We ran DFT (r2SCAN) on triclinic AgAlSTe (P1, No. 1) (P1 order with 58% unlike pairs) and found that its ΔE relative to the I212121 configuration is 4.951 meV per atom.
We ran vdW-DF-cx on CuAlSTe (Pmm2) (remark: doubtful: it includes the strain energy of another functional's geometry) and found that its ΔE relative to the I212121 configuration is 8.769 meV per atom.
We ran DFT (PBEsol) on TiSSe (C2) (C2 order) and found that its ΔE relative to the I212121 configuration is 0.003 meV per atom.
When MgSiAsP (P1) (P1 order with 58% unlike pairs) is calculated with ωB97X (remark: doubtful: it includes the strain energy of another functional's geometry), the ΔE relative to the I212121 configuration is -0.513 meV per atom.